First-principles data

Cs2YNpS4 (P2/m) by r2SCAN+rVV10 => magnetic moment 0.00 Bohr magnetons per atom
orthorhombic RbNb3O8 (Pmmn) by r²SCAN => formation energy per atom -2.85 eV/atom
orthorhombic AgCuIn2Sn2S8 (Imm2) by r²SCAN => electron effective mass m_e* along the b direction 0.17 mₑ, electron effective mass along c 0.23 mₑ, effective electron mass in the a direction 0.27 mₑ
CaLaAl2 (Amm2) by r²SCAN => interband part of Im ε(ω) at a photon energy of 3 eV 6.3, interband part of Im ε(ω) at a photon energy of 5 eV 6.9